Calculated properties

PtPdSn8 in C222 | PET-OMat-S (machine-learned potential) | atomic volume: 24.9 Å^3/atom